Simulation summary

Li3Mn3Sn2 in Cmmm; r2SCAN meta-GGA; modulus of rigidity (G) 30 GPa; modulus of elasticity 75 GPa